{"compound": "dimerized Si0.5Ge0.5(100) (2×1) with one Cl adsorbed on every dimer atom", "system": "recoil ejection of GeCl from the surface, kick along the outward normal to the group GeCl as a whole, which has 1 Ge-Ge and 2 Ge-Si bonds to the surface and whose Ge lies 2.07 Å below the highest atom, 1.22 nm² cell at 0 K, one trajectory after a recoil of 7.664 eV", "method": "r2SCAN molecular dynamics", "outward z-displacement of GeCl at time 156.27 fs [angstrom]": 3.53, "outward z-displacement of GeCl at time 192.04 fs [angstrom]": 4.02}